Computed values

Within rev-vdW-DF2, an ordered monolayer of the carboxylic acid C3H6O2 (R-COOH → RCOO* + ½ H2, R = ethyl) on bare Ni(111) (5.5 molecules per nm², 2 per cell) (remark: not checked against measurements; uncertain by about 0.2 μB) is found to have a ΔM_spin of the FM slab upon adsorption of 0.2 μB per molecule.
Within r2SCAN-D4/SMD//B3LYP-D4, the oxidation of Si(OH)₃-H at its Si-H bond by HF-containing aqueous H₂O₂ (3 extra explicit H2O, preassociated etchant at 1 mol/L, multistep oxidation) (remark: this method missed its lab check; the change with temperature is unreliable) is found to have a decadic logarithm of the Eyring–Polanyi rate per bond in s⁻¹ at 80 °C with the pre-formed etchant complex at 1 mol dm⁻³ of 1.9.
The reaction O-H* + MnCp2 → O-Mn(C5H5)* + CpH (first ligand exchange) on hydroxylated α-Al₂O₃(0001) with 15.3 bridging OH/nm² (1.37 nm² surface cell) was studied in r2SCAN+rVV10 (remark: the saddle covers only a later part of the step), where its qB(reacting Mn, TS) equals 1.41 e.
the H-transfer step from adsorbed BHF₂ to the Ir(100) surface, BHF₂* → BF₂* + H* was studied in harmonic transition-state theory on RPBE//rev-vdW-DF2 (remark: no saddle, as the path falls straight to the products; a reactant or product has no intact minimum), where its log10 of the reverse rate constant in s⁻¹ at 300 °C, per site at unit coverages equals 4.3.
Within HSE06 hybrid DFT, a substitutional Pd impurity at the Si site (Pd_Si) in beta-silicon nitride (charge 0, spin 1, about C1 symmetry, nucleus: N with 2 Si at 1.72 to 1.73 Å and 1 Pd at 1.98 Å, 1.98 Å from the atom with the most spin) (remark: the ground state is unsure) is found to have an isotropic hyperfine parameter A_iso of ¹⁴N of 7.19 MHz, a ¹⁴N anisotropic hyperfine constant b (A∥ = a + 2b) of 3.32 MHz, a site spin magnetisation (Voronoi-cell integration) of 0.134 electrons, an atomic s spin population ρs (PAW sphere) of 0.006 electrons and a p-projected spin magnetization within the atom's PAW sphere of 0.090 electrons.
Within DD-RSH-CAM, an interstitial W atom (Wᵢ) in tetragonal magnesium fluoride (remark: a lower state may be missing; spin-orbit coupling matters here, and is left out; less sure for a partly filled d or f shell; an unsure finite-size correction; the carriers may be the host's own; a charge may not be stable; the host's gap may be too wide; this method missed its lab check) is found to have a (+6/+5) thermodynamic transition level above the valence band edge of 2.68 eV and a (+6/+5) thermodynamic transition level below the conduction band edge of 11.53 eV.
Within PBEsol (partly with r2SCAN force constants) + T-matrix and Boltzmann transport, interstitial Cl in 4H-SiC [P63mc] (4H polytype, charge +1, no free-carrier scattering, 1e20 defects/cm³, averaged over directions) (remark: the same calculation in r2SCAN missed its lab check on dopants that give free carriers; the defect's scattering is probably a little low) is found to have a relative reduction in κph (300 K) of 53 % and an additional thermal resistivity at room temperature of 2.7 m K/kW.
A missing Ge atom (v_Ge) in α-quartz germanium dioxide (net magnetization 1 μB (q = -1), 0 μB (q = -2), metastable geometry for q = -1) was studied in HSE06 hybrid DFT (remark: one charge is never the lowest (negative U); such energies were too low in their lab check), where its classical (Franck-Condon) emission energy for radiative electron capture at charge -1 equals 0.48 eV and its vertical optical ionization energy, hole to the valence band, initial charge state -1 equals 5.11 eV.
interstitial H near the pseudomorphic Al₀.₅Ga₀.₅N/GaN(0001) interface (6.3 Å into the Al0.5Ga0.5N from interface 1, the Ga face, (0001), of GaN against Al0.5Ga0.5N, bonded to 1 Ga + 1 N at charge +1, bonded to 2 Al + 1 Ga at charge -1, Fermi level at the VBM of GaN, against H2 molecules) was studied in HSE06 hybrid DFT (remark: one site in one model; not checked against measurements), where its formation energy, charge state +1 equals -0.71 eV.
Within r2SCAN+rVV10, O adsorbed on clean Rh(111), coverage 1.3 nm⁻² (0.75 nm² surface cell) (remark: its electronic state is in doubt; r2SCAN+rVV10's magnetism here may be an artefact; this method missed its lab check on level shifts) is found to have a work function of 5.42 eV and a work function change upon surface modification of 0.18 eV.
The A step, running along a close-packed direction and exposing a square microfacet, on Ti-terminated (111) terraces of titanium nitride [Fm-3m, No. 225] (step one layer high on vicinal (335) (terraces 9.5 Å), unreconstructed, termination second lowest in PBEsol energy at midway chemical potentials, lowest-coordinated atom Ti with 3 neighbours, 0.33 more N atoms per period than bulk and terraces) was studied in LDA on rescaled PBEsol geometries (remark: such dipoles came out smaller than the few measured ones), where its step dipole moment per repeat unit (positive when it reduces the work function) equals 0.419 D.
Within binary-encounter-Bethe (BEB) theory on G0W0 levels//ωB97X-D3(BJ), gaseous ReI4 (name: rhenium tetraiodide) (remark: not checked against measurements) is found to have a total ionization cross section at an incident electron energy of 50 eV of 28.5 Å², a total ionization cross section at an incident electron energy of 70 eV of 27.9 Å², a total ionization cross section at an incident electron energy of 100 eV of 25.5 Å², a total ionization cross section at an incident electron energy of 200 eV of 18.6 Å², a total ionization cross section at an incident electron energy of 500 eV of 10.3 Å² and a total ionization cross section at an incident electron energy of 1000 eV of 6.06 Å².
Ru(acac)2(CO)2 adsorbed on Ru(0001) precovered with 12.6 Si per nm² (1.59 nm² cell, acac: acetylacetonate) was studied in optB88-vdW//rev-vdW-DF2 (remark: the same calculation in rev-vdW-DF2 missed its lab check on clean surfaces; the surface itself rearranges; an adsorbed state may be short-lived; the layer has a lower arrangement that the search missed; the search may have missed a lower arrangement of the layer), where its adsorption energy (negative values indicate binding) equals -1.30 eV and its adsorption energy penalty vs. the clean surface (positive = weaker binding) equals 1.46 eV.
Within PBEsol on HSE06 geometries, a complex of a substitutional Al impurity at the Sn site and a substitutional Ta impurity at the Sn site (Al_Sn–Ta_Sn) in rutile tin dioxide [P4₂/mnm, No. 136] (charge +1, spin 1/2, about Cs symmetry, nucleus: Ta with 6 O at 1.92 to 2.06 Å, part of the defect, 4.7 Å from the atom with the most spin) (remark: transition-metal guests' couplings missed their lab check; the isotropic part lacks core polarization) is found to have a dipolar hyperfine coupling constant of ¹⁸¹Ta (T in A∥ = a_iso + 2T) of 0.06 MHz.
a Si dangling bond (backed by two O and one Si) with Sb in place of the Si near the interface of SiO2 on Si0.75Ge0.25(110) strained to Si (1.4 Å into the amorphous SiO2 from interface 1) was studied in HSE06 hybrid DFT (remark: one site in one model; shallow levels aren't counted), where its charge state stable throughout the band gap of Si₀.₇₅Ge₀.₂₅ equals 0.00 e.
Within HSE06 hybrid DFT, C on Ga's site with added H near the interface of Al2O3 on GaN(0001) (1.3 Å from the Al₂O₃/Ga-face GaN(0001) interface (interface 1), on the GaN side) (remark: one site in one model) is found to have a net spin magnetic moment in charge state 0 of 0.00 μ_B.
Ordered Ag-for-W substitution (1 per 16 W sites) in tungsten [Im-3m, No. 229] (neutral W₁₅Ag supercell, space group Pm-3m, uniaxial tension along [100], transverse stresses relaxed) was studied in r2SCAN meta-GGA, where its deformation energy ΔE at 15% strain in tension equals 241.8 meV per atom, its deformation energy ΔE at 16.3% strain in tension equals 269.4 meV per atom, its deformation energy ΔE at 17.5% strain in tension equals 295.5 meV per atom, its deformation energy ΔE at 18.1% strain in tension equals 308.4 meV per atom, its deformation energy ΔE at 18.8% strain in tension equals 321.1 meV per atom and its deformation energy ΔE at 20% strain in tension equals 344.0 meV per atom.
Within RPBE, palladium diffusion along the CSL heterointerface of Ru(0001) and Ti-terminated TiN(111) (16:13 coincidence cell, rotation angle 13.9°, TiN strained by 0.3% and 0.3%) (remark: the same calculation in r2SCAN missed its lab check; an idealized interface) is found to have a Q along [2-1-10] (formation + migration) of 3.66 eV, a Q along [01-10] (formation + migration) of 3.66 eV, an activation energy difference relative to bulk diffusion, along the easiest direction of -0.97 eV and an effective boundary activation energy with segregation, Qgb + E_seg, minus the bulk activation energy (lowest-Q direction) of -1.54 eV.
A complex of a substitutional Ge impurity at the Al site and a substitutional Ge impurity at the Al site (Ge_Al–Ge_Al) in aluminum nitride (charge +1, spin 1/2, about Cs symmetry, nucleus: Al with 4 N at 1.88 to 1.90 Å, 3.16 Å from the atom with the most spin, mean of 2 alike) was studied in PBEsol on HSE06 geometries (remark: this charge is never the stable one; the isotropic part lacks core polarization), where its ²⁷Al Fermi contact coupling A_iso equals 16.3 MHz and its ²⁷Al dipolar hyperfine coupling b (A∥ = a_iso + 2b) equals 0.76 MHz.
The etch step (*Ge)GeH2Cl + HCl(g) → *GeH + GeH2Cl2(g) (HCl breaking the last Ge-Ge back bond) on (111) surface of germanium with every outermost atom terminated by a single hydrogen atom (1.25 nm² surface cell) was studied in r2SCAN+rVV10 (remark: its k-points omit Γ, so the gap may be too wide), where its slab valence band maximum (VBM) including surface states, relative to vacuum, before reaction equals -4.93 eV, its slab conduction band minimum (CBM) including surface states, relative to vacuum, before reaction equals -3.44 eV and its highest occupied eigenvalue of the reacted slab, referenced to the vacuum level, with no gas-phase products present equals -4.69 eV.
A complex of a substitutional Hf impurity at the Y site and the O self-interstitial (Hf_Y–Oᵢ) in cubic yttrium oxide [Ia-3, No. 206] (charge 0, spin 1/2, on the Y site with 6 O at a mean 2.28 Å, about C1 symmetry, nucleus: Y with 7 O at 2.23 to 2.52 Å, 2.52 Å from the atom with the most spin) was studied in DD-PBE0 on HSE06 geometries (remark: this charge is never the stable one), where its site spin magnetisation (Voronoi-cell integration) equals 0.006 electrons.
F-43m AlSb containing 2.7×10²⁰ cm⁻³ of C_Sb defects (1.56% of Sb sites) (neutral dopant repeated periodically, cell clamped at the dopant-free r2SCAN+rVV10 lattice, SO coupling ignored) was studied in TASK on r2SCAN geometries (remark: the same calculation in HSE06 missed its lab check), where its computed dopant-induced band-gap change ΔEg between host-derived band edges equals -0.035 eV.
Within binary-encounter-Bethe (BEB) theory on G0W0 levels//ωB97X-D3(BJ), gaseous GaH(OiPr) (name: hydrido(isopropoxo)gallium) (remark: not checked against measurements) is found to have a total ionization cross section at an incident electron energy of 8 eV of 0.00680 Å², a total ionization cross section at an incident electron energy of 10 eV of 0.247 Å², a total ionization cross section at an incident electron energy of 12 eV of 0.741 Å², a total ionization cross section at an incident electron energy of 15 eV of 2.11 Å², a total ionization cross section at an incident electron energy of 20 eV of 5.22 Å² and a total ionization cross section at an incident electron energy of 30 eV of 9.63 Å².
Er on In's site in zinc-blende InSb [F-43m] was studied in DD-RSH-CAM, where its d_min(Er–Sb), q = 0 equals 2.94 Å and its off-centre displacement of the Er atom at charge 0 equals 0.17 Å.